Computed values

Crystal & Symmetry & System & Functional & Remark & S 2p binding energy shift with respect to the pristine bulk [eV] \\
\hline
zinc-blende ZnS & F-43m & Na on Zn's site next to Na on Zn's site, charge 0, atom: S with 1 S at 2.10 Å, 2 Zn at 2.40 Å and 1 Na at 2.61 Å, 2.1 Å from the defect & HSE06 ΔSCF on r2SCAN geometries & such values missed their lab check, which had only other elements & 1.15 \\